Calculated properties

V3S4 [P63/m] by PBEsol+DMFT => largest lasting moment of a d shell in the paramagnet 0.442 μB, largest instantaneous moment of a d shell 1.887 μB